Simulation summary

Task: estimate the PET-OMat-S (machine-learned potential) result for the (110) surface of Heusler TiCo2Sn (space group Fm-3m) (4.2 Å film).
Answer: surface energy per unit area 1.5 J/m²

Task: estimate the DFT-HSE06 result for a (001)-oriented orthorhombic VTaSi surface (space group Pnma) (3.9 Å film) (remark: doubtful: it includes the strain energy of another functional's geometry).
Answer: surface energy per unit area 3.1 J/m²

Q: What does DFT-r2SCAN give for a (100)-oriented monoclinic In₃Ag₈ surface (space group C2/m) (4.5 Å film)?
A: The surface energy per unit area is 0.9 J/m².

Q: What does DFT (LDA) give for a (001)-oriented orthorhombic Ni₂RhNb surface (space group Pmmn) (4.6 Å film) (remark: doubtful: it includes the strain energy of another functional's geometry)?
A: The surface energy per unit area is 2.9 J/m².

Task: estimate the DFT-r2SCAN result for a (010)-oriented orthorhombic CoFeSi surface (space group Pnma) (3.7 Å film) (remark: doubtful: it includes the strain energy of another functional's geometry).
Answer: surface energy per unit area 1.7 J/m²

Q: What does HSEsol give for a (100)-oriented tetragonal AlAuCa surface (space group P4/nmm) (19.3 Å film) (remark: doubtful: it includes the strain energy of another functional's geometry)?
A: The surface energy per unit area is 1.0 J/m².

Q: What does HSE12s give for the (110) surface of Ba2V2O7 (space group C2/m) (6.2 Å film) (remark: doubtful: it includes the strain energy of another functional's geometry)?
A: The surface energy per unit area is 0.5 J/m².

Task: estimate the DFT-HSE06 result for the (10-10) surface of TaV2 (space group P63/mmc) (13.1 Å film) (remark: doubtful: it includes the strain energy of another functional's geometry).
Answer: surface energy per unit area 3.0 J/m²

Q: What does DFT-PBEsol give for a (110)-oriented beta-lead(IV) oxide surface (space group P4₂/mnm) (10.6 Å film)?
A: The surface energy per unit area is 0.7 J/m².

Q: What does WC give for a (001)-oriented orthorhombic Pb₃SeTe₂ surface (space group Immm) (13.4 Å film) (remark: doubtful: it includes the strain energy of another functional's geometry)?
A: The surface energy per unit area is 0.4 J/m².

Task: estimate the PET-OMat-S (machine-learned potential) result for a (112̄0)-oriented rhombohedral ordered ScSe₀.₅S₀.₅ surface (space group R3m) (5.5 Å film).
Answer: surface energy per unit area 1.0 J/m²

Task: estimate the PET-OMat-S (machine-learned potential) result for the (001) face of orthorhombic BiMnO₃ (bismuth manganite) (space group Pnma) (10.8 Å film).
Answer: surface energy per unit area 0.7 J/m²

Q: What does DFT-HSE06 give for a (110)-oriented tetragonal AgNiMg₂ surface (space group P4/mmm) (19.5 Å film) (remark: doubtful: it includes the strain energy of another functional's geometry)?
A: The surface energy per unit area is 1.0 J/m².

Task: estimate the DFT-r2SCAN result for a (100)-oriented orthorhombic Ga₂PtMgSr surface (space group Imm2) (8.7 Å film).
Answer: surface energy per unit area 1.0 J/m²

Q: What does EAM (force field) give for a (110)-oriented orthorhombic Pt₄CoFe₅ surface (space group Pmmm) (4.3 Å film)?
A: The surface energy per unit area is 2.3 J/m².

Q: What does r2SCAN+D3(BJ)-ATM give for a (010)-oriented triclinic AgRuO₄ surface (space group P1̄) (9.6 Å film) (remark: doubtful: it includes the strain energy of another functional's geometry)?
A: The surface energy per unit area is 0.5 J/m².